r²SCAN on HSE06 geometries gives Li_Ga–Sn_Ga in wurtzite gallium mononitride (charge 0, spin 1/2, about C1 symmetry, nucleus: Ga with 4 N at 1.92 to 1.95 Å, 1.94 Å from the atom with the most spin) an e²qQ/h for ⁶⁹Ga of 12.5 MHz and a spin density integrated over the atom's Voronoi cell of -0.007 electrons.